First-principles data

With r2SCAN, we obtain for the (110) face of Cs2Zn2STe2 in C2/m, No. 12 (4.1 Å thick) an electron affinity of 1.3 eV.

Calculations on the (11-20) face of CsRbZn2P2 in P-3m1, No. 164 (8.1 Å thick) with LDA yield an electron affinity of 2.3 eV.

With r2SCAN, we obtain for the (100) surface of BeHgZn3Te5 in Imm2 (4.3 Å film) an electron affinity of 3.2 eV.

With PBEsol, we obtain for the (001) face of Ba5P4 in Cmce, No. 64 (12.5 Å thick) an electron affinity of 1.3 eV.

With r2SCAN, we obtain for a (110) thin film of K2CuO2 (about 11 Å thick, orientation given in the ordered crystal's axes, with mercury in place of the outermost copper) an electron affinity of 3.6 eV.

Calculations on the (10-11) face of Li2CaAg2As2 in R-3m, No. 166 (11.2 Å thick) with HISS yield an electron affinity of 3.0 eV.

Calculations on the (100) face of CaMgSb2 in Pmmn, No. 59 (4.4 Å thick) with r2SCAN yield an electron affinity of 3.9 eV.

Calculations on the (100) face of RbSrCl2Br in P4/mbm, No. 127 (3.8 Å thick) with HSE06 yield an electron affinity of 1.9 eV.